First-principles data

[optB88-vdW//rev-vdW-DF2] the reaction CH3NC(CH3)NCH* → CH3NC(CH3)N* + CH* on Al-terminated NiAl(100) (remark: the same calculation in rev-vdW-DF2 missed its lab check): intrinsic activation energy of the surface step, from the adsorbed reactant = 0.58 eV
[HSE06] 4H-SiC, interstitial carbon neighboring vanadium replacing silicon, 4H polytype, charge +1, spin 1, on the quasi-cubic site of Si, about C3v symmetry, nucleus: V with 5 C at 1.75 to 2.24 Å and 3 Si at 2.58 Å, part of the defect and with the most spin (remark: transition-metal guests' couplings missed their lab check; the ground state is unsure; the orbital term is left out, and may be large): dipolar ⁵¹V hyperfine coupling T (A∥ = a_iso + 2T) = 4.88 MHz
[ωB97M-V//r2SCAN+rVV10] WF6 adsorbed on bare tetragonal SrTiO3(001), TiO2-ended, coverage 0.83 per nm², intact (remark: not checked against measurements; the real surface's reconstruction is left out; at best metastable, as a reacted form is lower in r2SCAN+rVV10): adsorption energy (negative if bound) = -2.63 eV
[HSE06 on r2SCAN+rVV10 geometries] calcium and tin co-doped GaN, rocksalt phase, at 16.7% and 16.7% of the cation sites, respectively, stress-free, Ga32Ca8Sn8N48 SQS supercell, one configuration (remark: the same calculation in r2SCAN+rVV10 missed its lab check): energy relative to the wurtzite phase = 515.1 meV per formula unit